First-principles data

| Compound | Space group | Case | Functional | Result |
|---|---|---|---|---|
| MgPt3 | Pm-3m | - | anisotropic Eliashberg theory in PBEsol | Tc (aniso. Eliashberg) 0.6 K |
| ScOF | I4/mmm | - | HSE06 hybrid DFT | computed minimum direct energy gap 5.31 eV; density ρ 3.13 g/cm^3 |
| ZrOsAs | P6̄2m | - | r2SCAN meta-GGA | net magnetization 0.0 μB/atom |
| K₂TlAsS₃ | Cm | start: r²SCAN | GW (G0W0@r2SCAN) | computed band gap 3.4 eV |